Simulation summary

| crystal | symmetry | functional | result |
|---|---|---|---|
| rhombohedral Mg2Fe3P | R-3m | DFT (r2SCAN) | average net Bader charge per Mg atom 1.57 e; average net Bader charge per Fe atom -0.58 e; average net Bader charge per P atom -1.40 e |
| B32 NaIn | - | DFT (r2SCAN) | average net Bader charge per Na atom 0.78 e; average net Bader charge per In atom -0.78 e |
| triclinic C17H19ClN2Ti | P-1 | r2SCAN+rVV10 | average net Bader charge per N atom -1.35 e; average net Bader charge per H atom 0.04 e; average net Bader charge per Ti atom 1.95 e; average net Bader charge per C atom 0.03 e; average net Bader charge per Cl atom -0.66 e |
| cubic TaNbMnFe | F-43m | DFT (r2SCAN) | average net Bader charge per Ta atom 0.69 e; average net Bader charge per Nb atom 0.82 e; average net Bader charge per Mn atom -0.75 e; average net Bader charge per Fe atom -0.76 e |
| Ba2CrO4 | P21/m | r2SCAN+U | average net Bader charge per Ba atom 1.57 e; average net Bader charge per Cr atom 1.90 e; average net Bader charge per O atom -1.26 e |
| monoclinic BaCuZn | C2/m | DFT (r2SCAN) | average net Bader charge per Ba atom 1.09 e; average net Bader charge per Cu atom -0.67 e; average net Bader charge per Zn atom -0.42 e |
| orthorhombic MnCuGaAl | Pmmm | DFT (r2SCAN) | average net Bader charge per Mn atom 0.08 e; average net Bader charge per Cu atom -0.71 e; average net Bader charge per Ga atom -0.53 e; average net Bader charge per Al atom 1.15 e |
| tetragonal Cs2CuZnCl6 | I4/mmm | r2SCAN+U+rVV10 | average net Bader charge per Cs atom 0.87 e; average net Bader charge per Cu atom 1.00 e; average net Bader charge per Zn atom 1.21 e; average net Bader charge per Cl atom -0.66 e |
| monoclinic AgHg2InS4 | Cm | r2SCAN+rVV10 | average net Bader charge per Ag atom 0.43 e; average net Bader charge per Hg atom 0.58 e; average net Bader charge per In atom 1.34 e; average net Bader charge per S atom -0.73 e |
| ZnIn8Sn2 | C2/m | DFT (r2SCAN) | average net Bader charge per Zn atom -0.08 e; average net Bader charge per In atom 0.05 e; average net Bader charge per Sn atom -0.17 e |
| trigonal InGaTeO6 | P-31c | DFT (r2SCAN) | average net Bader charge per In atom 2.08 e; average net Bader charge per Ga atom 2.03 e; average net Bader charge per Te atom 3.46 e; average net Bader charge per O atom -1.26 e |
| Ti3Au2Zn4 | C2/m | DFT (r2SCAN) | average net Bader charge per Ti atom 1.31 e; average net Bader charge per Au atom -1.50 e; average net Bader charge per Zn atom -0.23 e |
| Mg9Ge5 | R-3 | DFT (r2SCAN) | average net Bader charge per Mg atom 1.54 e; average net Bader charge per Ge atom -2.77 e |
| rhombohedral MgCdS2 | R3m | DFT (r2SCAN) | average net Bader charge per Mg atom 1.68 e; average net Bader charge per Cd atom 0.93 e; average net Bader charge per S atom -1.30 e |
| monoclinic Ag2Rh2TiS6 | C2/m | DFT (r2SCAN) | average net Bader charge per Ag atom 0.52 e; average net Bader charge per Rh atom 0.61 e; average net Bader charge per Ti atom 1.89 e; average net Bader charge per S atom -0.69 e |
| tetragonal Ti4TaC4 | I4/m | DFT (r2SCAN) | average net Bader charge per Ti atom 1.65 e; average net Bader charge per Ta atom 1.23 e; average net Bader charge per C atom -1.96 e |
| orthorhombic Nb2Rh5Si | Pbam | DFT (r2SCAN) | average net Bader charge per Nb atom 1.47 e; average net Bader charge per Rh atom -0.71 e; average net Bader charge per Si atom 0.60 e |
| Cu2Au5Al | Pbam | DFT (r2SCAN) | average net Bader charge per Cu atom 0.37 e; average net Bader charge per Au atom -0.55 e; average net Bader charge per Al atom 2.00 e |
| tetragonal SrNi2Fe2O7 | I4/mmm | r2SCAN+U | average net Bader charge per Sr atom 1.66 e; average net Bader charge per Ni atom 1.37 e; average net Bader charge per Fe atom 1.94 e; average net Bader charge per O atom -1.18 e |
| monoclinic Mn2CrSe3S | Cm | DFT (r2SCAN) | average net Bader charge per Mn atom 1.21 e; average net Bader charge per Cr atom 1.28 e; average net Bader charge per Se atom -0.90 e; average net Bader charge per S atom -1.01 e |
| triclinic Gd10C4Cl17 | P-1 | r2SCAN+rVV10 | average net Bader charge per Gd atom 1.85 e; average net Bader charge per C atom -1.43 e; average net Bader charge per Cl atom -0.75 e |
| tetragonal La2Pd2Pt4P | I4/mmm | DFT (r2SCAN) | average net Bader charge per La atom 1.67 e; average net Bader charge per Pd atom -0.30 e; average net Bader charge per Pt atom -0.71 e; average net Bader charge per P atom 0.11 e |
| Pd6Sb2Se | P-62m | DFT (r2SCAN) | average net Bader charge per Pd atom -0.13 e; average net Bader charge per Sb atom 0.52 e; average net Bader charge per Se atom -0.24 e |
| tetragonal Nb6VMo | I4/mmm | DFT (r2SCAN) | average net Bader charge per Nb atom 0.09 e; average net Bader charge per V atom 0.31 e; average net Bader charge per Mo atom -0.85 e |